Relaxed structures from a DFT study of an O vacancy near the interface of amorphous SiO2 on monolayer MoS2

They can include metastable forms and reference structures, such as a clean host or a free molecule. Learned potentials proposed many of the starting structures, and made any amorphous part.

A reaction's end (H10Mo16O85S32Si41), relaxed in r2SCAN+rVV10:
184
Lattice="12.6898 0 0 0 10.9897 0 0 0 22.2049" pbc="T T T"
S 0.753 0.027 1.541
S 3.923 0.029 1.535
S 7.097 0.027 1.537
S 10.273 0.021 1.535
S 2.338 2.784 1.534
S 5.519 2.778 1.534
S 8.691 2.772 1.536
S 11.86 2.777 1.534
S 0.758 5.53 1.544
S 3.928 5.524 1.545
S 7.103 5.519 1.543
S 10.28 5.521 1.544
S 5.515 8.269 1.546
S 8.69 8.273 1.543
S 11.854 8.263 1.55
S 2.353 8.266 1.58
Mo 0.758 1.861 3.093
Mo 3.928 1.866 3.085
Mo 7.103 1.859 3.093
Mo 10.275 1.855 3.092
Mo 2.342 4.608 3.101
Mo 5.515 4.604 3.096
Mo 8.693 4.6 3.096
Mo 11.862 4.609 3.095
Mo 3.937 7.347 3.111
Mo 0.752 7.352 3.111
Mo 7.108 7.354 3.096
Mo 10.27 7.351 3.103
Mo 2.341 10.113 3.105
Mo 5.511 10.108 3.096
Mo 8.682 10.098 3.094
Mo 11.858 10.099 3.098
S 3.924 0.049 4.643
S 10.263 0.019 4.638
S 5.515 2.772 4.65
S 11.862 2.78 4.635
S 0.75 0.036 4.659
S 7.097 0.032 4.653
S 2.344 2.773 4.651
S 8.692 2.769 4.653
S 0.752 5.519 4.664
S 3.932 5.512 4.659
S 7.106 5.518 4.652
S 10.271 5.516 4.654
S 2.345 8.276 4.665
S 5.525 8.271 4.651
S 8.683 8.269 4.658
S 11.853 8.271 4.663
H 4.801 9.031 6.921
O 10.908 1.427 7.169
H 11.871 6.781 7.289
O 4.657 9.869 7.373
H 10.742 0.534 7.49
H 4.487 6.595 7.492
O 10.984 3.997 7.724
H 10.245 8.354 7.747
O 11.054 6.686 7.791
O 9.713 9.168 7.798
O 0.566 2.611 7.883
H 4.165 7.049 7.988
O 7.252 9.964 8.041
Si 11.62 2.554 8.073
Si 5.732 10.317 8.491
Si 10.896 5.314 8.671
O 5.474 0.908 8.757
O 3.04 1.955 8.8
Si 8.418 9.094 8.764
O 7.976 7.566 9.08
Si 1.498 2.206 9.159
O 9.394 5.372 9.283
Si 4.498 1.939 9.528
O 5.073 3.439 9.504
O 6.6 5.44 9.574
O 11.37 2.245 9.665
O 12.169 5.222 9.688
O 0.855 0.821 9.758
Si 8.046 6.138 9.818
O 5.546 9.487 9.865
O 8.717 9.748 10.21
O 1.318 3.356 10.307
O 2.027 5.818 10.277
Si 5.364 4.758 10.406
O 11.153 10.726 10.438
Si 12.1 1.044 10.481
Si 0.763 4.851 10.611
O 3.846 7.625 10.6
Si 3.472 6.098 10.985
Si 4.572 8.981 11.031
O 9.073 1.199 11.142
O 4.379 1.556 11.096
Si 9.668 10.67 11.092
O 3.447 10.113 11.314
O 8.177 6.116 11.436
O 5.82 4.413 11.939
O 10.652 5.877 11.941
O 12.421 1.461 12.014
Si 3.736 0.498 12.131
O 9.144 3.651 12.15
O 0.361 5.063 12.185
Si 9.207 5.269 12.346
Si 8.587 2.144 12.366
O 6.964 2.165 12.389
O 5.49 8.766 12.359
O 0.755 10.074 12.5
O 3.247 5.969 12.608
O 9.736 10.098 12.611
O 2.359 1.146 12.668
O 12.544 7.623 12.692
Si 11.979 6.113 12.831
Si 0.835 0.662 12.889
Si 6.071 3.318 13.088
O 4.772 0.093 13.316
Si 0.723 8.758 13.435
O 2.239 8.197 13.646
Si 5.786 9.834 13.551
O 7.304 10.357 13.562
O 9.05 1.364 13.732
O 4.693 2.781 13.751
Si 8.855 10.73 13.83
O 8.968 5.581 13.903
Si 2.828 6.717 13.978
O 6.932 3.907 14.34
O 0.447 0.862 14.434
O 11.512 5.964 14.385
O 1.643 5.961 14.82
O 4.16 6.822 14.908
O 0.105 9.252 14.869
Si 10.018 6.051 15.033
O 5.526 9.105 14.959
O 9.367 10.129 15.222
Si 4.129 2.847 15.273
O 2.878 3.829 15.291
O 9.452 7.503 15.472
Si 0.32 10.705 15.571
O 3.66 1.39 15.777
Si 4.826 7.952 15.846
Si 6.844 3.685 15.943
Si 1.825 4.828 15.973
O 5.272 3.443 16.27
O 10.035 5.035 16.289
Si 9.292 8.9 16.266
O 7.676 2.362 16.407
O 0.541 3.931 16.448
O 1.7 10.689 16.406
O 11.819 0.177 16.517
O 3.676 8.662 16.738
O 7.47 4.929 16.782
O 5.942 7.367 16.886
Si 2.724 0.817 16.963
O 7.888 9.077 17.082
O 2.408 5.519 17.326
O 10.546 8.925 17.265
Si 8.953 4.93 17.488
O 9.656 1.097 17.591
O 1.918 2.024 17.669
Si 8.443 2.119 17.827
Si 0.651 3.036 17.825
Si 11.213 0.815 17.863
Si 6.697 8.364 17.944
O 3.66 0.051 18.031
Si 3.88 9.438 18.149
O 12.014 2.191 18.184
O 9.07 3.543 18.309
O 9.247 6.17 18.454
O 5.475 9.291 18.535
O 0.007 8.497 18.712
Si 11.184 9.086 18.739
H 6.858 0.86 18.823
Si 2.126 5.27 18.921
O 7.423 1.621 18.977
O 1.021 4.067 19.018
O 11.306 10.688 19.045
O 2.752 8.851 19.144
O 7.435 7.774 19.256
H 4.031 4.181 19.373
O 1.541 6.587 19.621
Si 8.925 7.22 19.643
Si 1.332 8.188 19.613
O 3.501 4.913 19.695
O 10.131 8.317 19.721
O 8.874 6.533 21.098
O 0.937 8.773 21.061
H 8.077 6.07 21.37
H 1.588 8.707 21.771

A reaction's end (H10Mo16O85S32Si41), relaxed in r2SCAN+rVV10:
184
Lattice="12.6898 0 0 0 10.9897 0 0 0 22.2049" pbc="T T T"
S 3.918 0.02 1.547
S 7.09 0.018 1.546
S 10.267 0.011 1.541
S 2.334 2.775 1.546
S 5.511 2.769 1.545
S 8.683 2.762 1.542
S 11.856 2.767 1.542
S 10.274 5.511 1.55
S 8.683 8.264 1.55
S 0.75 0.019 1.55
S 0.754 5.52 1.553
S 3.922 5.514 1.556
S 7.096 5.51 1.55
S 2.348 8.258 1.59
S 5.508 8.26 1.557
S 11.85 8.254 1.556
Mo 10.268 1.846 3.098
Mo 0.752 1.852 3.102
Mo 3.923 1.856 3.098
Mo 7.097 1.85 3.102
Mo 2.337 4.6 3.113
Mo 5.509 4.595 3.107
Mo 8.687 4.591 3.101
Mo 11.856 4.599 3.102
Mo 0.746 7.343 3.118
Mo 3.931 7.338 3.122
Mo 7.103 7.344 3.104
Mo 10.264 7.342 3.108
Mo 2.336 10.104 3.116
Mo 5.505 10.099 3.107
Mo 8.677 10.089 3.101
Mo 11.853 10.09 3.104
S 10.258 0.01 4.643
S 11.854 2.77 4.642
S 0.743 0.026 4.668
S 3.92 0.038 4.657
S 7.093 0.023 4.662
S 2.337 2.764 4.663
S 5.51 2.763 4.661
S 8.687 2.76 4.66
S 0.745 5.51 4.673
S 3.927 5.505 4.673
S 7.102 5.509 4.66
S 10.264 5.507 4.659
S 2.338 8.266 4.674
S 5.52 8.261 4.66
S 8.678 8.259 4.665
S 11.847 8.261 4.669
H 4.867 9.001 6.921
O 10.8 1.451 7.18
H 11.828 6.786 7.236
O 4.66 9.801 7.415
H 10.707 0.536 7.467
O 10.967 4.009 7.723
O 11.017 6.692 7.748
H 10.223 8.317 7.736
O 0.522 2.567 7.812
O 9.697 9.136 7.79
O 7.258 9.972 8.042
Si 11.581 2.554 8.056
Si 5.741 10.329 8.492
O 5.453 0.926 8.692
O 3.025 1.98 8.74
Si 10.876 5.335 8.655
Si 8.413 9.087 8.769
Si 1.477 2.214 9.088
O 7.936 7.572 9.105
O 9.38 5.393 9.281
Si 4.47 1.927 9.494
O 5.053 3.422 9.534
O 6.589 5.419 9.598
O 0.865 0.835 9.733
O 11.375 2.257 9.656
O 12.157 5.285 9.662
Si 8.026 6.137 9.832
O 5.587 9.585 9.918
O 1.276 3.391 10.199
O 8.74 9.745 10.207
O 2.029 5.845 10.266
Si 5.35 4.741 10.431
O 11.174 10.737 10.423
Si 12.116 1.058 10.467
O 3.935 7.608 10.463
Si 0.755 4.882 10.568
O 4.328 1.479 11.042
Si 3.484 6.128 10.95
Si 4.598 8.956 11.008
O 9.091 1.198 11.136
Si 9.692 10.671 11.082
O 3.42 10.026 11.328
O 8.168 6.106 11.45
O 10.646 5.88 11.946
O 12.448 1.478 11.998
O 5.79 4.398 11.97
Si 3.727 0.427 12.107
H 2.688 3.348 12.112
O 0.355 5.063 12.148
O 9.152 3.646 12.159
Si 8.596 2.137 12.361
O 6.973 2.162 12.373
Si 9.206 5.266 12.356
O 5.489 8.705 12.35
O 0.695 10.065 12.506
H 2.801 3.912 12.577
O 3.27 6.14 12.577
O 9.775 10.1 12.601
O 2.367 1.069 12.683
O 12.548 7.608 12.721
Si 11.982 6.097 12.828
Si 0.824 0.648 12.89
Si 6.082 3.295 13.103
O 4.8 0.054 13.269
Si 0.684 8.77 13.468
Si 5.81 9.795 13.519
O 7.33 10.316 13.51
O 9.046 1.349 13.727
O 2.208 8.258 13.731
O 4.734 2.718 13.786
Si 8.869 10.712 13.812
O 8.971 5.577 13.914
Si 2.83 6.78 13.988
O 0.439 0.873 14.432
O 6.947 3.889 14.351
O 11.523 5.922 14.384
O 1.665 5.943 14.781
O 4.156 6.845 14.928
O 5.564 9.096 14.946
O 0.044 9.276 14.888
Si 10.033 6.034 15.039
O 9.369 10.117 15.21
Si 4.146 2.819 15.293
O 2.91 3.822 15.293
O 9.491 7.494 15.48
Si 0.289 10.729 15.58
O 3.651 1.37 15.793
Si 4.844 7.972 15.853
Si 6.856 3.675 15.955
Si 1.845 4.827 15.951
O 5.287 3.418 16.291
O 10.04 5.022 16.299
Si 9.315 8.895 16.265
O 7.697 2.362 16.429
O 0.557 3.932 16.426
O 1.663 10.698 16.428
O 11.785 0.23 16.508
O 3.701 8.707 16.732
O 7.472 4.931 16.785
O 5.947 7.382 16.904
Si 2.703 0.815 16.979
O 7.913 9.068 17.085
O 2.409 5.538 17.301
O 10.571 8.946 17.261
Si 8.952 4.939 17.496
O 9.642 1.099 17.664
O 1.91 2.033 17.675
Si 0.649 3.053 17.816
Si 11.211 0.838 17.881
Si 8.436 2.136 17.866
Si 6.713 8.381 17.954
O 3.639 0.063 18.057
O 12.007 2.221 18.188
Si 3.897 9.456 18.157
O 9.064 3.563 18.337
O 9.245 6.194 18.443
O 5.496 9.323 18.535
O 0.029 8.499 18.711
Si 11.21 9.096 18.736
H 6.838 0.892 18.861
Si 2.138 5.281 18.899
O 7.394 1.661 19.007
O 1.021 4.091 19
O 11.346 10.697 19.047
O 2.78 8.841 19.148
H 4.062 4.203 19.294
O 7.447 7.798 19.273
O 1.563 6.59 19.62
Si 8.94 7.238 19.642
Si 1.354 8.19 19.613
O 3.52 4.908 19.654
O 10.15 8.331 19.714
O 8.901 6.542 21.093
O 0.957 8.777 21.06
H 8.106 6.074 21.366
H 1.606 8.709 21.773

A reaction's end (H10Mo16O85S32Si41), relaxed in r2SCAN+rVV10:
184
Lattice="12.6898 0 0 0 10.9897 0 0 0 22.2049" pbc="T T T"
S 2.67 2.642 1.476
S 5.844 2.636 1.477
S 9.017 2.629 1.471
S 12.19 2.635 1.468
S 1.089 5.389 1.472
S 4.258 5.382 1.482
S 7.424 5.375 1.48
S 10.602 5.385 1.468
S 2.679 8.132 1.503
S 5.845 8.133 1.478
S 9.019 8.143 1.48
S 12.177 8.127 1.487
S 1.084 10.882 1.485
S 4.254 10.88 1.48
S 7.427 10.878 1.478
S 10.603 10.872 1.474
Mo 1.086 1.724 3.033
Mo 4.258 1.724 3.032
Mo 7.431 1.72 3.033
Mo 10.603 1.718 3.029
Mo 2.671 4.47 3.037
Mo 5.841 4.464 3.038
Mo 9.019 4.461 3.026
Mo 12.189 4.471 3.021
Mo 1.08 7.213 3.038
Mo 4.264 7.21 3.039
Mo 7.438 7.214 3.026
Mo 10.596 7.213 3.034
Mo 2.672 9.972 3.046
Mo 5.842 9.967 3.037
Mo 9.013 9.961 3.036
Mo 12.188 9.961 3.037
S 2.671 2.638 4.592
S 5.845 2.633 4.593
S 9.02 2.633 4.588
S 12.188 2.647 4.571
S 1.077 5.381 4.592
S 4.258 5.38 4.597
S 7.436 5.38 4.586
S 10.599 5.378 4.578
S 2.67 8.13 4.594
S 5.859 8.124 4.58
S 9.012 8.127 4.592
S 12.182 8.127 4.596
S 1.08 10.887 4.599
S 4.258 10.892 4.593
S 7.429 10.881 4.595
S 10.597 10.873 4.58
H 4.829 8.351 6.856
O 11.022 1.456 7.102
H 11.832 6.791 7.057
O 4.53 9.162 7.278
H 10.735 0.615 7.471
O 11.041 4.045 7.62
O 11.106 6.725 7.686
H 10.153 8.299 7.7
O 9.579 9.082 7.766
O 0.612 2.707 7.897
Si 11.665 2.611 8.023
O 7.057 9.725 8.024
Si 5.484 9.818 8.405
O 5.005 0.362 8.543
Si 10.948 5.359 8.567
Si 8.306 8.993 8.755
O 3.049 2.102 8.883
O 7.88 7.468 9.108
Si 1.495 2.309 9.208
O 6.925 4.995 9.308
O 9.506 5.421 9.252
O 5.555 2.774 9.404
Si 4.481 1.575 9.452
H 4.47 5.02 9.51
O 11.348 2.307 9.607
O 12.106 5.252 9.679
Si 8.093 6.012 9.748
O 0.833 0.902 9.753
O 5.341 9.042 9.814
Si 5.64 4.284 9.986
O 8.632 9.761 10.146
O 1.271 3.461 10.346
Si 12.047 1.091 10.434
O 11.063 10.799 10.351
O 1.711 6.059 10.576
Si 0.592 4.891 10.707
O 4.336 1.142 11.001
O 4.051 7.126 11.025
Si 9.581 10.702 11.024
O 8.96 1.222 11.112
Si 4.586 8.633 11.163
H 3.495 4.604 11.429
O 8.051 6.027 11.37
Si 3.035 5.972 11.516
O 3.394 9.711 11.46
O 5.723 4.268 11.631
O 12.358 1.463 11.981
O 10.502 5.989 12.012
Si 3.65 0.198 12.114
O 9.066 3.666 12.174
O 0.1 4.952 12.271
O 6.878 2.146 12.44
Si 8.504 2.157 12.364
Si 9.08 5.289 12.366
O 5.642 8.707 12.392
O 9.691 10.124 12.544
O 2.291 0.937 12.572
O 0.525 10.031 12.557
Si 0.734 0.624 12.869
Si 5.895 3.329 12.946
Si 11.827 6.088 12.934
O 12.504 7.558 12.909
O 2.69 6.151 13.074
O 4.687 10.953 13.347
O 7.287 10.444 13.539
O 4.477 2.852 13.612
Si 0.506 8.823 13.626
Si 5.822 9.807 13.567
O 9.049 1.39 13.704
Si 8.847 10.759 13.792
O 8.794 5.623 13.913
O 2.027 8.447 14.082
O 6.677 4.048 14.187
O 0.399 0.935 14.411
Si 2.58 6.966 14.437
O 11.34 5.889 14.471
O 5.662 9.082 14.994
O 12.464 9.417 14.964
Si 3.885 2.95 15.138
Si 9.836 6.052 15.073
O 4.06 6.967 15.112
O 2.658 3.989 15.204
O 9.337 10.146 15.185
O 1.491 6.258 15.414
O 9.333 7.531 15.505
Si 0.12 10.872 15.614
O 3.339 1.533 15.698
Si 6.621 3.794 15.793
Si 4.842 8.091 15.96
O 5.064 3.487 16.122
Si 1.765 4.878 16.216
O 7.511 2.506 16.269
O 9.779 5.046 16.333
Si 9.254 8.951 16.268
O 11.623 0.481 16.493
O 1.471 10.806 16.506
O 7.194 5.057 16.642
O 0.416 4.077 16.663
O 3.703 8.943 16.728
Si 2.519 0.961 16.974
O 5.882 7.536 17.087
O 7.891 9.194 17.145
O 10.555 8.99 17.213
Si 8.616 5.042 17.461
O 9.454 1.298 17.624
O 2.574 5.227 17.587
O 1.729 2.12 17.77
Si 8.157 2.238 17.751
Si 11.008 0.997 17.89
O 3.553 0.272 18.009
Si 0.488 3.144 18.012
Si 6.671 8.594 18.057
Si 3.858 9.681 18.159
O 11.82 2.335 18.333
O 8.64 3.684 18.338
O 8.893 6.328 18.374
H 6.532 0.872 18.564
O 5.462 9.602 18.554
Si 11.128 9.194 18.709
O 7.069 1.639 18.782
O 12.673 8.702 18.76
O 11.12 10.802 19.003
Si 2.064 5.263 19.142
O 2.75 9.006 19.125
O 0.883 4.128 19.243
O 7.375 8.067 19.416
O 1.501 6.72 19.505
Si 8.826 7.342 19.638
Si 1.334 8.323 19.591
O 10.1 8.359 19.661
H 3.7 4.109 20.144
O 3.275 4.968 20.171
O 8.884 6.563 21.043
O 1.023 8.835 21.089
H 8.155 5.993 21.305
H 1.733 8.744 21.737

A reaction's end (H10Mo16O85S32Si41), relaxed in HSE06+D3(BJ):
184
Lattice="12.6898 0 0 0 10.9897 0 0 0 22.2049" pbc="T T T"
S 0.739 0.068 1.559
S 3.909 0.07 1.554
S 7.082 0.067 1.554
S 10.258 0.061 1.552
S 2.324 2.823 1.553
S 5.504 2.817 1.553
S 8.676 2.812 1.554
S 11.846 2.817 1.552
S 0.743 5.568 1.561
S 3.913 5.562 1.563
S 7.088 5.558 1.562
S 10.266 5.56 1.561
S 2.339 8.307 1.597
S 5.5 8.308 1.564
S 8.676 8.313 1.56
S 11.839 8.303 1.565
Mo 0.743 1.901 3.091
Mo 3.913 1.905 3.085
Mo 7.089 1.899 3.091
Mo 10.26 1.895 3.09
Mo 2.327 4.648 3.099
Mo 5.501 4.643 3.095
Mo 8.679 4.64 3.093
Mo 11.847 4.649 3.093
Mo 0.737 7.392 3.106
Mo 3.922 7.386 3.108
Mo 7.095 7.394 3.093
Mo 10.256 7.391 3.099
Mo 5.496 10.148 3.094
Mo 8.668 10.137 3.09
Mo 11.844 10.139 3.094
Mo 2.327 10.153 3.102
S 0.735 0.074 4.636
S 3.909 0.089 4.622
S 7.084 0.07 4.63
S 10.249 0.058 4.614
S 2.329 2.813 4.63
S 5.501 2.812 4.63
S 8.678 2.809 4.631
S 11.847 2.82 4.613
S 0.737 5.559 4.641
S 3.917 5.551 4.636
S 7.093 5.558 4.629
S 10.257 5.556 4.63
S 2.328 8.315 4.64
S 5.511 8.31 4.626
S 8.669 8.309 4.633
S 11.839 8.31 4.638
H 4.857 9.079 6.821
O 10.894 1.457 7.146
H 11.884 6.783 7.295
O 4.656 9.866 7.334
H 10.736 0.561 7.45
H 4.247 6.521 7.447
O 10.985 4.007 7.739
H 10.208 8.308 7.746
O 11.066 6.689 7.788
O 9.673 9.117 7.782
O 0.558 2.611 7.869
H 3.969 7.027 7.92
O 7.229 9.945 8.035
Si 11.615 2.56 8.064
Si 5.71 10.31 8.467
O 5.451 0.899 8.743
Si 10.899 5.326 8.675
O 3.032 1.974 8.8
Si 8.394 9.08 8.763
Si 1.486 2.209 9.145
O 7.947 7.566 9.125
O 9.397 5.394 9.281
Si 4.486 1.927 9.529
O 5.077 3.418 9.534
O 11.369 2.228 9.648
O 6.607 5.415 9.598
O 0.851 0.818 9.733
O 12.172 5.242 9.688
Si 8.043 6.129 9.836
O 5.499 9.481 9.832
O 8.712 9.771 10.183
O 1.292 3.354 10.292
O 2.042 5.797 10.281
Si 5.372 4.736 10.43
O 11.149 10.725 10.439
Si 12.103 1.034 10.466
Si 0.762 4.853 10.606
O 3.865 7.596 10.623
Si 3.48 6.075 10.999
Si 4.575 8.966 11.026
O 9.073 1.2 11.148
O 4.358 1.516 11.085
Si 9.66 10.672 11.082
O 3.44 10.076 11.335
O 8.182 6.088 11.452
O 10.652 5.866 11.949
O 12.437 1.44 11.996
O 5.816 4.398 11.964
Si 3.729 0.468 12.132
O 9.166 3.638 12.176
O 0.36 5.066 12.176
O 5.53 8.781 12.327
Si 8.602 2.136 12.381
O 6.984 2.173 12.419
Si 9.216 5.255 12.363
O 0.762 10.05 12.508
O 3.244 5.94 12.615
O 9.712 10.082 12.591
O 2.359 1.115 12.679
O 12.527 7.618 12.7
Si 11.979 6.105 12.83
Si 0.833 0.639 12.884
Si 6.089 3.319 13.119
O 4.774 0.079 13.309
Si 0.722 8.737 13.441
Si 5.794 9.828 13.54
O 7.304 10.359 13.587
O 9.07 1.343 13.733
O 2.222 8.15 13.654
O 4.724 2.771 13.791
Si 8.86 10.714 13.826
O 8.984 5.573 13.916
Si 2.826 6.681 13.985
O 0.421 0.845 14.42
O 6.946 3.917 14.365
O 11.523 5.945 14.384
O 1.663 5.912 14.839
O 4.163 6.8 14.898
O 5.514 9.08 14.929
O 0.12 9.239 14.874
Si 10.038 6.041 15.041
O 9.386 10.105 15.207
Si 4.17 2.836 15.312
O 2.906 3.795 15.333
O 9.481 7.492 15.476
Si 0.345 10.693 15.562
O 3.731 1.38 15.832
Si 4.832 7.931 15.826
Si 6.873 3.687 15.965
Si 1.847 4.793 15.998
O 5.306 3.451 16.3
O 10.061 5.037 16.302
Si 9.304 8.888 16.26
O 1.749 10.688 16.347
O 7.699 2.359 16.414
O 11.875 0.15 16.547
O 0.57 3.892 16.474
O 3.69 8.631 16.728
O 7.507 4.919 16.809
O 5.958 7.35 16.854
Si 2.756 0.788 16.971
O 7.892 9.06 17.059
O 2.417 5.492 17.347
O 10.541 8.921 17.276
Si 8.991 4.912 17.507
O 9.694 1.087 17.564
O 1.935 1.975 17.684
Si 8.482 2.102 17.82
Si 0.682 2.996 17.848
Si 11.241 0.794 17.872
Si 6.708 8.339 17.918
O 3.655 10.987 18.048
Si 3.886 9.388 18.146
O 12.043 2.162 18.21
O 9.114 3.518 18.307
O 9.285 6.126 18.498
O 5.481 9.245 18.525
O 0.005 8.486 18.73
Si 11.183 9.072 18.747
H 6.908 0.837 18.818
Si 2.133 5.248 18.94
O 7.476 1.59 18.975
O 1.061 4.021 19.041
O 2.758 8.786 19.129
O 11.3 10.671 19.057
O 7.453 7.741 19.219
H 4.066 4.22 19.4
O 1.508 6.553 19.623
Si 1.331 8.156 19.616
O 3.512 4.931 19.721
Si 8.933 7.202 19.651
O 10.133 8.301 19.725
O 8.848 6.552 21.117
O 0.972 8.747 21.067
H 8.043 6.109 21.389
H 1.621 8.658 21.772

A reaction's end (H10Mo16O85S32Si41), relaxed in HSE06+D3(BJ):
184
Lattice="12.6898 0 0 0 10.9897 0 0 0 22.2049" pbc="T T T"
S 2.64 2.698 1.46
S 5.816 2.694 1.462
S 8.989 2.686 1.458
S 12.16 2.691 1.455
S 1.058 5.443 1.457
S 4.229 5.437 1.466
S 7.396 5.43 1.468
S 10.575 5.44 1.457
S 2.65 8.188 1.486
S 5.817 8.188 1.461
S 8.992 8.2 1.465
S 12.148 8.183 1.469
S 1.053 10.939 1.468
S 4.225 10.937 1.461
S 7.4 10.935 1.462
S 10.574 10.929 1.46
Mo 1.057 1.78 2.998
Mo 4.228 1.781 2.994
Mo 7.403 1.776 2.999
Mo 10.575 1.774 2.996
Mo 2.642 4.526 3.001
Mo 5.812 4.521 3.004
Mo 8.992 4.517 2.994
Mo 12.16 4.527 2.989
Mo 1.05 7.269 3
Mo 4.234 7.264 3.001
Mo 7.412 7.27 2.991
Mo 10.568 7.27 2.999
Mo 2.642 10.028 3.007
Mo 5.813 10.025 2.998
Mo 8.985 10.018 3.001
Mo 12.159 10.017 3.001
S 2.642 2.693 4.536
S 5.815 2.689 4.538
S 8.992 2.689 4.535
S 12.161 2.702 4.519
S 1.049 5.438 4.537
S 4.228 5.437 4.542
S 7.408 5.437 4.532
S 10.572 5.434 4.527
S 2.64 8.187 4.534
S 5.829 8.18 4.516
S 8.985 8.184 4.535
S 12.155 8.183 4.539
S 1.052 10.942 4.542
S 7.399 10.937 4.539
S 10.569 10.929 4.526
S 4.228 10.95 4.532
H 4.932 8.559 6.611
O 11.015 1.491 7.077
H 11.867 6.798 7.078
O 4.542 9.236 7.169
H 10.747 0.64 7.424
O 11.057 4.057 7.638
O 11.133 6.73 7.691
H 10.121 8.25 7.702
O 9.531 9.019 7.747
O 0.617 2.698 7.893
Si 11.672 2.616 8.019
O 7.031 9.696 8.041
Si 5.45 9.816 8.366
O 5.017 0.365 8.572
Si 10.966 5.373 8.578
Si 8.282 8.968 8.761
O 3.048 2.09 8.897
Si 1.494 2.301 9.206
O 7.853 7.456 9.161
O 9.522 5.448 9.252
O 5.536 2.776 9.449
O 6.953 4.956 9.354
Si 4.476 1.568 9.477
O 11.356 2.29 9.597
H 4.509 5.047 9.579
O 0.832 0.894 9.742
O 12.124 5.27 9.685
O 5.199 8.966 9.709
Si 8.104 5.998 9.775
Si 5.658 4.276 10.042
O 8.636 9.767 10.123
O 1.266 3.455 10.337
Si 12.053 1.079 10.43
O 11.06 10.797 10.356
O 1.741 6.037 10.595
Si 0.605 4.888 10.709
O 4.323 1.12 11.017
Si 9.575 10.695 11.018
O 8.954 1.212 11.125
O 4.062 7.109 11.127
Si 4.577 8.624 11.135
O 8.073 6 11.394
H 3.518 4.582 11.465
O 3.393 9.691 11.478
Si 3.042 5.943 11.563
O 5.739 4.249 11.687
O 12.376 1.435 11.975
O 10.511 5.97 12.028
Si 3.652 0.173 12.131
O 9.093 3.645 12.199
O 0.106 4.945 12.267
O 5.726 8.781 12.266
Si 8.525 2.141 12.388
Si 9.1 5.264 12.388
O 6.906 2.144 12.493
O 9.675 10.099 12.528
O 2.296 0.906 12.596
O 0.537 10.005 12.579
Si 0.739 0.599 12.877
Si 11.836 6.069 12.944
O 12.488 7.547 12.933
Si 5.921 3.319 13.004
O 2.655 6.089 13.113
O 4.694 10.923 13.354
Si 5.851 9.793 13.521
Si 0.508 8.799 13.647
O 7.298 10.459 13.57
O 9.09 1.364 13.71
O 4.508 2.843 13.674
Si 8.865 10.739 13.791
O 8.815 5.597 13.932
O 2.017 8.393 14.102
O 6.7 4.032 14.247
O 0.39 0.921 14.41
O 11.358 5.85 14.477
Si 2.564 6.917 14.467
O 5.687 8.973 14.889
O 12.485 9.408 14.983
Si 9.861 6.02 15.086
O 4.046 6.921 15.126
Si 3.92 2.939 15.198
O 9.366 10.104 15.168
O 2.692 3.972 15.274
O 1.495 6.22 15.469
O 9.371 7.499 15.515
Si 0.137 10.865 15.62
O 3.379 1.524 15.758
Si 6.65 3.769 15.849
Si 4.863 8.059 15.914
O 5.097 3.471 16.18
O 7.534 2.477 16.318
Si 1.782 4.85 16.275
O 9.808 5.019 16.347
Si 9.274 8.923 16.261
O 11.648 0.466 16.51
O 1.49 10.809 16.5
O 0.444 4.034 16.715
O 7.233 5.022 16.7
O 3.763 8.97 16.664
Si 2.541 0.937 17.01
O 5.897 7.512 17.047
O 7.899 9.163 17.113
O 10.558 8.972 17.223
Si 8.666 5.003 17.491
O 2.572 5.211 17.65
O 9.483 1.257 17.655
O 1.755 2.083 17.825
Si 8.197 2.207 17.789
Si 11.037 0.961 17.913
O 3.553 0.22 18.044
Si 6.687 8.556 18.025
Si 0.514 3.103 18.061
Si 3.88 9.632 18.13
O 11.848 2.292 18.37
O 8.703 3.646 18.362
O 8.956 6.274 18.414
O 5.478 9.55 18.541
H 6.575 0.861 18.624
Si 11.147 9.156 18.713
O 7.12 1.62 18.834
O 12.684 8.646 18.756
O 2.771 8.901 19.049
O 11.157 10.759 19.014
Si 2.064 5.23 19.202
O 0.898 4.084 19.295
O 7.397 8.023 19.374
O 1.486 6.676 19.575
Si 8.847 7.316 19.645
Si 1.351 8.283 19.581
O 10.117 8.333 19.668
H 3.7 4.079 20.198
O 3.277 4.936 20.225
O 8.87 6.577 21.069
O 1.084 8.875 21.055
H 8.127 6.038 21.345
H 1.782 8.758 21.706
